DFT results

DFT-PBEsol predicts that Na2PF [P3] (-0.75% axial strain in the [0001] direction) has a volume per atom of 19 A^3/atom.

DFT (LDA) gives Li6TaNbO16 [C2] an electron band mass of 0.90 m_0.

DFT-PBE gives Ta3AlC2 [P63/mmc] (-0.75% biaxial strain in the (0001) plane) a strain component in the direction normal to (0001) of 0.485 %.

DFT (r2SCAN) gives zincblende Si0.5Ge0.5 a longitudinal sound velocity vl (polycrystalline) of 6.592 km/s, a shear sound speed (polycrystalline) of 4.047 km/s and a Debye temperature from elastic constants of 479.7 K.